formula	space group	method	result
orthorhombic HfSc3Si8	Pmm2	Eliashberg theory (on r2SCAN's linear response, with PBEsol's spin-orbit correction)	product of λ and the phonons' mean square energy in r2SCAN, with any correction for spin-orbit coupling 309 meV²; logarithmic mean energy of the phonons that couple in r2SCAN, with any correction for spin-orbit coupling 26.0 meV
1T-TiTe2	P-3m1	Eliashberg theory (on r2SCAN's linear response, with PBEsol's spin-orbit correction)	product of λ and the phonons' mean square energy in r2SCAN, with any correction for spin-orbit coupling 79 meV²; logarithmic mean energy of the phonons that couple in r2SCAN, with any correction for spin-orbit coupling 14.0 meV
hexagonal Ru2B3	P63/mmc	r²SCAN	product of λ and the phonons' mean square energy in r2SCAN, with any correction for spin-orbit coupling 302 meV²; logarithmic mean energy of the phonons that couple 36.7 meV
cubic Hf6ScN8	Fm-3m	Eliashberg theory (on r2SCAN's linear response, with PBEsol's spin-orbit correction)	product of λ and the phonons' mean square energy in r2SCAN, with any correction for spin-orbit coupling 839 meV²; logarithmic mean energy of the phonons that couple in r2SCAN, with any correction for spin-orbit coupling 31.3 meV
orthorhombic Sc3S4	Cmmm	r²SCAN	product of λ and the phonons' mean square energy in r2SCAN, with any correction for spin-orbit coupling 191 meV²; logarithmic mean energy of the phonons that couple 26.3 meV
hexagonal Sc5Ge3	P63/mcm	r²SCAN	product of λ and the phonons' mean square energy in r2SCAN, with any correction for spin-orbit coupling 122 meV²; logarithmic mean energy of the phonons that couple 20.1 meV
tetragonal ZnY2O2	I4/mmm	r²SCAN	product of λ and the phonons' mean square energy in r2SCAN, with any correction for spin-orbit coupling 149 meV²; logarithmic mean energy of the phonons that couple in r2SCAN, with any correction for spin-orbit coupling 13.7 meV
rhombohedral Y2GeSe	R-3m	r²SCAN	product of λ and the phonons' mean square energy in r2SCAN, with any correction for spin-orbit coupling 49 meV²; logarithmic mean energy of the phonons that couple in r2SCAN, with any correction for spin-orbit coupling 17.9 meV
anti-NiAs-type niobium nitride	-	r²SCAN	product of λ and the phonons' mean square energy in r2SCAN, with any correction for spin-orbit coupling 314 meV²; logarithmic mean energy of the phonons that couple 31.7 meV
Cu3AsS4	P-43m	r²SCAN	product of λ and the phonons' mean square energy in r2SCAN, with any correction for spin-orbit coupling 123 meV²; logarithmic mean energy of the phonons that couple in r2SCAN, with any correction for spin-orbit coupling 16.8 meV
tetragonal Nb5Ba2O9	P4/mmm	r²SCAN	product of λ and the phonons' mean square energy in r2SCAN, with any correction for spin-orbit coupling 363 meV²; logarithmic mean energy of the phonons that couple in r2SCAN, with any correction for spin-orbit coupling 33.3 meV
TbCoGa5	P4/mmm	r²SCAN	product of λ and the phonons' mean square energy in r2SCAN, with any correction for spin-orbit coupling 89 meV²; logarithmic mean energy of the phonons that couple in r2SCAN, with any correction for spin-orbit coupling 15.0 meV
tetragonal tin monophosphide	I4mm	Eliashberg theory (on r2SCAN's linear response, with PBEsol's spin-orbit correction)	product of λ and the phonons' mean square energy in r2SCAN, with any correction for spin-orbit coupling 190 meV²; logarithmic mean energy of the phonons that couple in r2SCAN, with any correction for spin-orbit coupling 18.2 meV
orthorhombic AlPtY	Pnma	Eliashberg theory (on r2SCAN's linear response, with PBEsol's spin-orbit correction)	product of λ and the phonons' mean square energy in r2SCAN, with any correction for spin-orbit coupling 123 meV²; logarithmic mean energy of the phonons that couple in r2SCAN, with any correction for spin-orbit coupling 12.8 meV
rhombohedral CuGePSe	R3m	r²SCAN	product of λ and the phonons' mean square energy in r2SCAN, with any correction for spin-orbit coupling 91 meV²; logarithmic mean energy of the phonons that couple in r2SCAN, with any correction for spin-orbit coupling 15.6 meV
Ba2PdIn3	Cm	r²SCAN	product of λ and the phonons' mean square energy in r2SCAN, with any correction for spin-orbit coupling 20 meV²; logarithmic mean energy of the phonons that couple in r2SCAN, with any correction for spin-orbit coupling 7.2 meV
tetragonal Ti6CN2	P42/mnm	r²SCAN	product of λ and the phonons' mean square energy in r2SCAN, with any correction for spin-orbit coupling 535 meV²; logarithmic mean energy of the phonons that couple 33.3 meV
tetragonal BiPd5As	P4/mmm	Eliashberg theory (on r2SCAN's linear response, with PBEsol's spin-orbit correction)	product of λ and the phonons' mean square energy in r2SCAN, with any correction for spin-orbit coupling 90 meV²; logarithmic mean energy of the phonons that couple 8.3 meV
tetragonal BeCuPd2	P4/mmm	r²SCAN	product of λ and the phonons' mean square energy in r2SCAN, with any correction for spin-orbit coupling 116 meV²; logarithmic mean energy of the phonons that couple 17.8 meV
ZrB	R-3m	r²SCAN	product of λ and the phonons' mean square energy in r2SCAN, with any correction for spin-orbit coupling 242 meV²; logarithmic mean energy of the phonons that couple 24.0 meV
orthorhombic ZrLuGe4	Amm2	Eliashberg theory (on r2SCAN's linear response, with PBEsol's spin-orbit correction)	product of λ and the phonons' mean square energy in r2SCAN, with any correction for spin-orbit coupling 126 meV²; logarithmic mean energy of the phonons that couple in r2SCAN, with any correction for spin-orbit coupling 16.7 meV
rock-salt yttrium arsenide	Fm-3m	r²SCAN	product of λ and the phonons' mean square energy in r2SCAN, with any correction for spin-orbit coupling 41 meV²; logarithmic mean energy of the phonons that couple in r2SCAN, with any correction for spin-orbit coupling 19.3 meV
tetragonal Sc2O	I41/amd	r²SCAN	product of λ and the phonons' mean square energy in r2SCAN, with any correction for spin-orbit coupling 293 meV²; logarithmic mean energy of the phonons that couple in r2SCAN, with any correction for spin-orbit coupling 27.0 meV; thermodynamic critical field at 0 K 0 mT
ScCo2Si2	I4/mmm	r²SCAN	product of λ and the phonons' mean square energy in r2SCAN, with any correction for spin-orbit coupling 210 meV²; logarithmic mean energy of the phonons that couple 26.9 meV